Computed values

Pt on Si's site near the interface of SiO2 on Si(001) (model 3), 3.4 Å from interface 1 on the Si side / TASK (remark: one site in one model; shallow levels aren't counted) / equilibrium trap charge state with EF at Ev of Si 0.00 e / most stable charge state for a Fermi level at the Si conduction-band edge -1 e